{"compound": "cubic YN (100)/hexagonal MoSe2 (0001) stack", "method": "r2SCAN+rVV10 with HSE06 band edges", "band offset VBM(film) − VBM(substrate) [eV]": 0.776, "band offset CBM(film) − CBM(substrate) [eV]": 0.439}